Calculations on Cd3SnSeTe3 (R3m, rhombohedral) with r2SCAN yield a heat of formation of -0.45 eV per atom.

With PBEsol, we obtain for Ni2CoW2Si4 (P3m1, trigonal) a heat of formation of -0.10 eV per atom.

With PET-MAD-S 1.6+D3(BJ) (machine-learned potential), we obtain for BaKAs (F-43m, cubic) a heat of formation of -1.01 eV per atom.

With SevenNet-l3i5 (machine-learned potential), we obtain for RhFe3 (Fm-3m, cubic) a heat of formation of -0.10 eV per atom.

Calculations on Y2Ag2ZrTiS8 (C2/m) with MACE-MPA-0 (machine-learned potential) yield a heat of formation of -1.37 eV per atom.

Calculations on Ga2CuPtSr (P4/nmm, tetragonal) with HSE06 yield a heat of formation of -0.65 eV per atom.

Calculations on GaV4C2As (P-6m2, hexagonal) with HSE06 yield a heat of formation of -0.65 eV per atom.

With PBEsol, we obtain for NiAu3Nb (C2/c, monoclinic) a heat of formation of -0.09 eV per atom.

As measured, CeNi (Cmcm) has a formation enthalpy of -60.6 kJ/mol (298 K, high temperature calorimetry). With r2SCAN, we obtain for CeNi (Cmcm) a heat of formation of -0.25 eV per atom.

Calculations on ordered BaMg2Si1.5Ge0.5O7 (Pm, monoclinic) with r2SCAN yield a heat of formation of -3.02 eV per atom.

In the lab, Cu3AsS4 (Pmn21) shows a formation enthalpy of -179 kJ/mol (enargite, 298.15 K). Calculations on enargite Cu3AsS4 with r2SCAN yield a heat of formation of -0.30 eV per atom.

Calculations on Cd2Zn2Y2Mg (P-1, triclinic) (ordered, space group P-1, 29% unlike pairs) with PET-OMat-S (machine-learned potential) yield a heat of formation of -0.29 eV per atom.